Calculated properties

Formula; Symmetry; Method; Remark; Net magnetic moment [μB per atom]
YHf3N4; C2/m, #12; r²SCAN; -; 0.00
Ni5InAl4; P4/mmm, #123; r²SCAN; -; 0.00
Th3NiSi2; Pnma, #62; r²SCAN; -; 0.00
NiOsSb4; P21/c; r²SCAN; -; 0.00
grumiplucite (Bi2HgS4); -; r²SCAN+rVV10; -; 0.00
Bi15Sc16MoS48; R3, #146; r²SCAN; the magnetic order is undecided; 0.04
Y3ZnGa2; P-3m1, #164; r²SCAN; -; 0.00
HgBiAs; Aem2; r²SCAN+rVV10; -; 0.00
wurtzite MgSe; P63mc; HSE06; -; 0.00
La3O3Se; C2/m; r²SCAN; -; 0.00
Cu3Ir4O12; Im-3, #204; r²SCAN; the magnetic order is undecided; 0.27
In31AsO48; R3, #146; r²SCANh; -; 0.00
Th2Cu; I4/mcm, #140; r²SCAN+rVV10; -; 0.00
Hf7Zr(CN2)16; C2, #5; r²SCANh; -; 0.00
YRhSi; Pnma; r²SCAN; -; 0.00
thallium iodide; Fm-3m, #225; r²SCAN+rVV10; -; 0.00
Mg2CdTeSe2; Cmc2_1, #36; r²SCAN+rVV10; -; 0.00
In2HfS3; P2_1/m, #11; r²SCAN+rVV10; -; 0.00
Ca2AgGa7; P-4m2, #115; r²SCAN; -; 0.00
Sc10Tl3Sb3; P-62m; r²SCAN+rVV10; the magnetic order is undecided; 0.08
sudovikovite (platinum diselenide); -; r²SCAN+rVV10; -; 0.00
Ca4Ir8P7; P2_1/m, #11; r²SCAN; -; 0.00
La17YSc6O36; P1, #1; HSE06; -; 0.00
Ta2Cu; I4/mcm; PBEsol; -; 0.00
Mg26BeSe27; Fm-3m, #225; B3LYP; -; 0.00
SrZr27Ti26C54; P-1, #2; r²SCAN; -; 0.00
CaPd5Ge2; Immm, #71; r²SCAN; -; 0.00
thortveitite-type cadmium pyroarsenate; -; r²SCAN+rVV10; -; 0.00
Cu2BeSnTe4; Pmn2_1, #31; r²SCAN+rVV10; -; 0.00
ScHf2Sb; I-4, #82; r²SCAN+rVV10; -; 0.00
Sc6IrSb2; P-62m, #189; r²SCAN+rVV10; the magnetic order is undecided; 0.35
Sr6PbO8; Fm-3m, #225; r²SCAN; -; 0.00